Calculated properties

DFT-LDA gives a neutral gold-on-antimony antisite in gold gallium antimonide Au2Ga2Sb (P63/mmc, hexagonal) (vs. pure elements, 30 atoms/cell) (remark: doubtful: it includes the strain energy of another functional's geometry) a formation energy of 0.4 eV.
BEEF-vdW gives a neutral magnesium vacancy defect (site 3 of 3) in Mg3S2Se (Cc, monoclinic) (vs. pure elements, 48 atoms/cell) a formation energy of 5.5 eV.
GGA-PBEsol gives a neutral gold-on-copper antisite (site 2 of 7) in intermetallic AuCu14Al (Amm2, orthorhombic) (vs. pure elements, 48 atoms/cell) a formation energy of 0.0 eV.
DFT-LDA gives the neutral helium interstitial in lithium vanadium fluoride LiVF6 (C2/m, monoclinic) (vs. pure elements, 32 atoms/cell) (remark: doubtful: it includes the strain energy of another functional's geometry) a formation energy of 0.0 eV.
DFT-LDA predicts that a neutral Au vacancy (site 4 of 4) in Au4In3Sb3 (P3m1) (30-atom cell, from the pure elements) (remark: doubtful: it includes the strain energy of another functional's geometry) has a formation energy of 0.9 eV.
PET-OMat-S (machine-learned potential) predicts that a neutral Pd vacancy in Sc4Pt2PdCu (R-3m) (32-atom cell, from the pure elements) has a formation energy of 1.7 eV.
r2SCAN+SOC gives a neutral Ta vacancy (6-fold site) in Ta2WN3 (P3) (36-atom cell, from the pure elements) (remark: doubtful: it includes the strain energy of another functional's geometry) a formation energy of 0.0 eV.
MACE-MPA-0 (machine-learned potential) gives a neutral Zn vacancy (site 2 of 7) in Zn7S5SeTe (R3m) (42-atom cell, from the pure elements) a formation energy of 2.3 eV.
HSE gives a neutral magnesium vacancy defect (next to 4 Mg and 12 Zn) in intermetallic Mg3ScZn8 (P3m1, trigonal) (vs. pure elements, 36 atoms/cell) (remark: doubtful: it includes the strain energy of another functional's geometry) a formation energy of 1.2 eV.
PET-OMat-S (machine-learned potential) gives a neutral Sr vacancy in Sr2AuIn6 (P-3) (27-atom cell, from the pure elements) a formation energy of 2.1 eV.
GGA-PBEsol predicts that a neutral calcium vacancy defect in calcium hafnium sulfide Ca6HfS8 (Fm-3m, cubic) (vs. pure elements, 30 atoms/cell) has a formation energy of 7.3 eV.
GGA-PBEsol gives a neutral niobium vacancy defect in intermetallic TaNb2Co9 (P4/mmm, tetragonal) (vs. pure elements, 48 atoms/cell) a formation energy of 4.4 eV.
GGA-PBEsol predicts that a neutral oxygen vacancy defect (next to 2 Hf) in barium hafnium vanadium oxide Ba3Hf2VO9 (P-3m1, trigonal) (vs. pure elements, 30 atoms/cell) (remark: doubtful) has a formation energy of 5.8 eV.
HSE gives a neutral silicon vacancy defect in yttrium osmium silicide YOs2Si2 (I4/mmm, tetragonal) (vs. pure elements, 25 atoms/cell) (remark: doubtful: it includes the strain energy of another functional's geometry) a formation energy of 5.2 eV.
DFT-LDA predicts that a neutral Ni vacancy (site 2 of 2) in Ni3GeSe4 (I-42m) (32-atom cell, from the pure elements) (remark: doubtful: it includes the strain energy of another functional's geometry) has a formation energy of 0.6 eV.
DFT-LDA predicts that the neutral oxygen interstitial in intermetallic ZrPd6Zn (P4/mmm, tetragonal) (vs. pure elements, 32 atoms/cell) (remark: doubtful: it includes the strain energy of another functional's geometry) has a formation energy of -1.6 eV.
HSE predicts that a neutral oxygen vacancy defect in YSiO (R-3m, rhombohedral) (vs. pure elements, 24 atoms/cell) (remark: doubtful: it includes the strain energy of another functional's geometry) has a formation energy of 6.2 eV.
rVV10 predicts that a neutral Se vacancy (next to 2 Al and 1 As) in AlAsSe3 (C2/m) (30-atom cell, from the pure elements) has a formation energy of 1.7 eV.
GGA-PBEsol predicts that a neutral neptunium vacancy defect in neptunium boride NpB2 (P6/mmm, hexagonal) (B-rich limit, 24-atom supercell) has a formation energy of 2.9 eV.
HSE gives the neutral oxygen interstitial in intermetallic Ti3Co (Cmcm, orthorhombic) (Co-rich limit, 24-atom supercell) (remark: doubtful: it includes the strain energy of another functional's geometry) a formation energy of -3.7 eV.
HSE gives a neutral hafnium-on-titanium antisite in hafnium tungsten titanium oxide HfWTi2O8 (C2, monoclinic) (vs. pure elements, 36 atoms/cell) (remark: doubtful: it includes the strain energy of another functional's geometry) a formation energy of -1.1 eV.
BEEF-vdW gives a neutral Ca-on-Pd antisite (site 2 of 3) in Ca2Pd4CuAs3 (P-4m2) (30-atom cell, from the pure elements) (remark: doubtful: it includes the strain energy of another functional's geometry) a formation energy of -0.1 eV.
GGA-PBEsol predicts that a neutral barium vacancy defect in barium titanium tin oxide Ba2TiSnO6 (Fm-3m, cubic) (vs. pure elements, 30 atoms/cell) has a formation energy of 9.2 eV.
GGA-PBEsol predicts that a neutral rhodium vacancy defect in YRhBC (P4/nmm, tetragonal) (vs. pure elements, 32 atoms/cell) has a formation energy of 1.1 eV.